* γ-TiCu [P4/nmm], at 4 GPa: PET-OMAD-S (machine-learned potential) wavenumber of the lowest-lying optical phonon at the Brillouin zone centre (negative if imaginary) 185.3 cm^-1
* SnC9Si6 [P3m1]: PET-MAD-S 1.6 (machine-learned potential) wavenumber of the lowest-lying optical phonon at the Brillouin zone centre (negative if imaginary) 51.88 cm^-1
* H2CdSnO4 [Pm, monoclinic]: MACE-MPA-0 (machine-learned potential) wavenumber of the lowest-lying optical phonon at the Brillouin zone centre (negative if imaginary) 99.49 cm^-1
* CuInTe2 (copper indium telluride) [P3m1, trigonal]: DFT-LDA wavenumber of the lowest-lying optical phonon at the Brillouin zone centre (negative if imaginary) 27.28 cm^-1
* PtAs2O6 [P-31m, trigonal]: GGA-PBEsol wavenumber of the lowest-lying optical phonon at the Brillouin zone centre (negative if imaginary) 163.0 cm^-1
* BaCa2Sn3O9 [P4/mmm]: rigid-ion Morse (force field) wavenumber of the lowest-lying optical phonon at the Brillouin zone centre (negative if imaginary) -45.16 cm^-1
* Zn3SeTe2 [Cmc2_1, orthorhombic]: PBE+D3 wavenumber of the lowest-lying optical phonon at the Brillouin zone centre (negative if imaginary) 30.68 cm^-1
* MnFe2PtB2 [Cmm2]: SevenNet-l3i5 (machine-learned potential) wavenumber of the lowest-lying optical phonon at the Brillouin zone centre (negative if imaginary) -112.4 cm^-1
* chalcopyrite cadmium silicon arsenide: PET-OMat-S (machine-learned potential) wavenumber of the lowest-lying optical phonon at the Brillouin zone centre (negative if imaginary) 46.76 cm^-1
* ordered Ge0.25Si0.75O2 [Immm, orthorhombic]: MACE-MPA-0 (machine-learned potential) wavenumber of the lowest-lying optical phonon at the Brillouin zone centre (negative if imaginary) 214.6 cm^-1
* K2Se (potassium selenide) [P6_3/mmc, hexagonal], at p = 0.5 GPa: PET-OMAD-S (machine-learned potential) wavenumber of the lowest-lying optical phonon at the Brillouin zone centre (negative if imaginary) 69.92 cm^-1
* Sn2Ge3Si7 [Cm]: GFN1-xTB (tight binding) wavenumber of the lowest-lying optical phonon at the Brillouin zone centre (negative if imaginary) -27.66 cm^-1
* Al4P2AsSb [R3m, rhombohedral]: GGA-PBE wavenumber of the lowest-lying optical phonon at the Brillouin zone centre (negative if imaginary) 50.84 cm^-1
* 4H-germanium [P6_3/mmc, hexagonal], -4.5% isotropic strain within the (0001) plane: GGA-PBEsol wavenumber of the lowest-lying optical phonon at the Brillouin zone centre (negative if imaginary) 44.18 cm^-1
* WZ indium arsenide, (0001) plane strained biaxially by +2%, remaining dimensions unchanged: SevenNet-0 (machine-learned potential) wavenumber of the lowest-lying optical phonon at the Brillouin zone centre (negative if imaginary) 44.84 cm^-1
* MgSc2SiO6 [P-6m2]: MACE-MPA-0+D3(BJ) (machine-learned potential) wavenumber of the lowest-lying optical phonon at the Brillouin zone centre (negative if imaginary) -62.59 cm^-1
* LiZn2 [P6/mmm, hexagonal]: GGA-PBEsol wavenumber of the lowest-lying optical phonon at the Brillouin zone centre (negative if imaginary) -41.53 cm^-1
* Mn2PCl [P-6m2, hexagonal]: MACE-MPA-0 (machine-learned potential) wavenumber of the lowest-lying optical phonon at the Brillouin zone centre (negative if imaginary) 76.99 cm^-1
* GaBAsSb [R3m, rhombohedral]: PET-MAD-S 1.6 (machine-learned potential) (remark: doubtful: it relaxed to a cell whose proportions differ from the given one's by over 8%) wavenumber of the lowest-lying optical phonon at the Brillouin zone centre (negative if imaginary) 26.64 cm^-1
* In4Te2SeS [P3m1]: PET-OMAD-S+D3(BJ) (machine-learned potential) wavenumber of the lowest-lying optical phonon at the Brillouin zone centre (negative if imaginary) 21.83 cm^-1
* Ga2AlN3 [P3m1, trigonal], +3% [11-20] uniaxial strain, lateral dimensions fixed: DFT-LDA wavenumber of the lowest-lying optical phonon at the Brillouin zone centre (negative if imaginary) 124.8 cm^-1, ε∞ (isotropic average) 5.388, zero-frequency electronic refractive index (directional average) 2.321
* InGaPAs [P-4m2], +1.5% biaxial strain in the (001) plane: GFN1-xTB (tight binding) wavenumber of the lowest-lying optical phonon at the Brillouin zone centre (negative if imaginary) 34.56 cm^-1
* SnPbTe2 [R-3m, rhombohedral]: GGA-PBEsol wavenumber of the lowest-lying optical phonon at the Brillouin zone centre (negative if imaginary) 38.88 cm^-1
* ordered Si0.5Ge0.5 [Pmm2, orthorhombic], (001) plane strained biaxially by +3%, remaining dimensions unchanged: Tersoff (force field) wavenumber of the lowest-lying optical phonon at the Brillouin zone centre (negative if imaginary) 88.61 cm^-1
* W3CrO12 [Pmm2, orthorhombic]: SevenNet-l3i5 (machine-learned potential) wavenumber of the lowest-lying optical phonon at the Brillouin zone centre (negative if imaginary) -138.2 cm^-1
* AlBN2 [R3m, rhombohedral], +1% [0001] uniaxial strain, lateral dimensions fixed: GGA-PBEsol wavenumber of the lowest-lying optical phonon at the Brillouin zone centre (negative if imaginary) 301.2 cm^-1, ε∞ (isotropic average) 4.913, zero-frequency electronic refractive index (directional average) 2.217, birefringence Δn (ne − no) 0.001
* ordered AlSe0.5S0.5, sheet, in-plane strain: +2%, biaxial: revPBE wavenumber of the lowest-lying optical phonon at the Brillouin zone centre (negative if imaginary) 73.60 cm^-1
* CoCu2Al [Immm, orthorhombic]: EAM (force field) wavenumber of the lowest-lying optical phonon at the Brillouin zone centre (negative if imaginary) -55.54 cm^-1
* spinel ZnCr2S4 [Fd-3m], -1.5% uniaxial strain along [001]: PET-OMat-S (machine-learned potential) wavenumber of the lowest-lying optical phonon at the Brillouin zone centre (negative if imaginary) 120.0 cm^-1
* MnZrO3 [R3c, rhombohedral]: SevenNet-0 (machine-learned potential) wavenumber of the lowest-lying optical phonon at the Brillouin zone centre (negative if imaginary) 116.0 cm^-1
* NaCaSb [P4/nmm, tetragonal]: MACE-MPA-0 (machine-learned potential) wavenumber of the lowest-lying optical phonon at the Brillouin zone centre (negative if imaginary) -38.92 cm^-1
* BeGa2O4 [P2_1/m, monoclinic], (001) plane strained biaxially by +3.6%, remaining dimensions unchanged: PET-OMat-S+D3(BJ) (machine-learned potential) wavenumber of the lowest-lying optical phonon at the Brillouin zone centre (negative if imaginary) 82.72 cm^-1